crystal; space group; method; remark; energy of mixing from Pb2HgO2Cl2 and Sn2HgO2Cl2 in the C2/m structure [meV/atom]
SnPbHgO2Cl2; Cm; DFT-PBEsol; doubtful: the cell and its end members may not have kept one structure; -4.111